Simulation summary

## alpha′-CoFe, germanium replacing iron, 1 in every 16 substituted
LDA results
density of states within about 0.4 eV of the Fermi level: 1.061 states/eV per atom
spin polarisation near the Fermi level: -64.92 %
net spin moment of the cell: 65.24 μB
largest spin moment on one atom: 2.582 μB

## Nb5MoPt2 (space group P-4m2)
GAM results
density of states within about 0.4 eV of the Fermi level: 1.115 states/eV per atom